compound, symmetry, method, total magnetic moment per atom [μ_B/atom]
CuBeGaSe3, Cc, DFT-r2SCAN, 0.00